Computed values

NiAl (C2/m) / PBEsol+DMFT / largest screened d-shell local moment in the paramagnetic phase: 0.052 μ_B / max. d-shell μ_inst: 0.946 μ_B / ratio of the quasiparticle effective mass to the band mass: 1.182
La2FeAlO6 (I4/m), biaxially strained by -1.5% in the (001) plane / PBEsol+DMFT (remark: not the ground state) / largest screened d-shell local moment in the paramagnetic phase: 4.664 μ_B / max. d-shell μ_inst: 4.694 μ_B
Mn2CoZn (P4mm) / PBEsol+DMFT / largest screened d-shell local moment in the paramagnetic phase: 3.511 μ_B / max. d-shell μ_inst: 3.654 μ_B
CaFeOS (P2_1) / PBEsol+DMFT / largest screened d-shell local moment in the paramagnetic phase: 3.770 μ_B / max. d-shell μ_inst: 3.803 μ_B
ordered Ba0.5Ca0.5NbB4 (Immm) / PBEsol+DMFT / largest screened d-shell local moment in the paramagnetic phase: 0.000 μ_B / max. d-shell μ_inst: 1.667 μ_B / ratio of the quasiparticle effective mass to the band mass: 1.023
NiSe2 (P-3m1), +1.2% biaxial strain in the (0001) plane / PBEsol+DMFT / largest screened d-shell local moment in the paramagnetic phase: 0.083 μ_B / max. d-shell μ_inst: 1.083 μ_B / ratio of the quasiparticle effective mass to the band mass: 1.159
MoVSe4 (P-6m2) / PBEsol+DMFT / largest screened d-shell local moment in the paramagnetic phase: 0.598 μ_B / max. d-shell μ_inst: 1.871 μ_B / ratio of the quasiparticle effective mass to the band mass: 1.640
Ti2IClBr4 (Pm) / PBEsol+DMFT / largest screened d-shell local moment in the paramagnetic phase: 0.599 μ_B / max. d-shell μ_inst: 1.476 μ_B / ratio of the quasiparticle effective mass to the band mass: 1.701
Hf4RhGa (P4/mmm) / PBEsol+DMFT / largest screened d-shell local moment in the paramagnetic phase: 0.050 μ_B / max. d-shell μ_inst: 1.223 μ_B / ratio of the quasiparticle effective mass to the band mass: 1.018
BaTiMnAs2O (Pmmm) / PBEsol+DMFT / largest screened d-shell local moment in the paramagnetic phase: 3.772 μ_B / max. d-shell μ_inst: 3.913 μ_B
MnGe4 (Im-3m) / PBEsol+DMFT / largest screened d-shell local moment in the paramagnetic phase: 1.868 μ_B / max. d-shell μ_inst: 2.514 μ_B
D022 TaNi3 (I4/mmm) / PBEsol+DMFT / largest screened d-shell local moment in the paramagnetic phase: 0.050 μ_B / max. d-shell μ_inst: 1.034 μ_B / ratio of the quasiparticle effective mass to the band mass: 1.190
Cr6N (P-31m), using the Cr6O cell parameters / PBEsol+DMFT / largest screened d-shell local moment in the paramagnetic phase: 0.366 μ_B / max. d-shell μ_inst: 2.095 μ_B / ratio of the quasiparticle effective mass to the band mass: 1.478
Ba2Cu2CoO2Se2 (I4/mmm) / PBEsol+DMFT / largest screened d-shell local moment in the paramagnetic phase: 2.703 μ_B / max. d-shell μ_inst: 2.756 μ_B
TiCoGe (P-6m2) / PBEsol+DMFT / largest screened d-shell local moment in the paramagnetic phase: 0.283 μ_B / max. d-shell μ_inst: 1.630 μ_B / ratio of the quasiparticle effective mass to the band mass: 1.445
ordered Hf0.5Ti1.5SiC3 (P3m1) / PBEsol+DMFT / largest screened d-shell local moment in the paramagnetic phase: 0.000 μ_B / max. d-shell μ_inst: 1.466 μ_B
RuPt4 (I4/m) / PBEsol+DMFT / largest screened d-shell local moment in the paramagnetic phase: 0.360 μ_B / max. d-shell μ_inst: 1.639 μ_B / ratio of the quasiparticle effective mass to the band mass: 1.123
Sc3Ru3BP2 (P-62m) / PBEsol+DMFT / largest screened d-shell local moment in the paramagnetic phase: 0.033 μ_B / max. d-shell μ_inst: 1.472 μ_B / ratio of the quasiparticle effective mass to the band mass: 1.093
Co6Zn3SnPb2 (Immm) / PBEsol+DMFT / largest screened d-shell local moment in the paramagnetic phase: 0.327 μ_B / max. d-shell μ_inst: 1.376 μ_B / ratio of the quasiparticle effective mass to the band mass: 1.738
CoCN2 (cobalt carbodiimide) (P6_3/mmc) / PBEsol+DMFT / largest screened d-shell local moment in the paramagnetic phase: 0.301 μ_B / max. d-shell μ_inst: 1.329 μ_B / ratio of the quasiparticle effective mass to the band mass: 1.622
NaYRuH6 (F-43m), biaxially strained by -1.6% in the (111) plane / PBEsol+DMFT / largest screened d-shell local moment in the paramagnetic phase: 0.000 μ_B / max. d-shell μ_inst: 1.278 μ_B
LiScRhAs (F-43m) / PBEsol+DMFT / largest screened d-shell local moment in the paramagnetic phase: 0.000 μ_B / max. d-shell μ_inst: 1.143 μ_B
Hf2Rh6C (Fm-3m) / PBEsol+DMFT / largest screened d-shell local moment in the paramagnetic phase: 0.079 μ_B / max. d-shell μ_inst: 1.258 μ_B / ratio of the quasiparticle effective mass to the band mass: 1.157
Rh4Ni (I4/m) / PBEsol+DMFT / largest screened d-shell local moment in the paramagnetic phase: 0.235 μ_B / max. d-shell μ_inst: 1.310 μ_B / ratio of the quasiparticle effective mass to the band mass: 1.400